ScInO3 [R-3]
functional: G₀W₀@r²SCAN (with r²SCAN's spin-orbit coupling added)
smallest direct bandgap in single-shot GW (G₀W₀) with spin–orbit effects: 5.47 eV
calculated minimum direct gap minus fundamental gap from G0W0 with spin-orbit coupling: 0.20 eV